First-principles data

* bulk ZnO (P63mc) in which vanadium occupies 2.78% of the zinc positions (impurity density 1.2×10²¹ cm⁻³), periodic array of neutral dopants, at the undoped r2SCAN lattice, no spin-orbit coupling: r²SCAN (remark: not checked against measurements) mean energy of the second-lowest majority-spin vanadium d level in the conduction band above the valence band maximum 3.68 eV, bottom of the second-lowest V d level in the conduction band in the majority-spin channel, referenced to the valence band maximum 3.28 eV, upper edge of the second-lowest majority-spin V d resonance in the conduction band relative to the VBM 3.96 eV, filling of the second-lowest majority-spin V d level in the conduction band 0.0 %, share on V of the second-lowest majority-spin V d level in the conduction band 63 %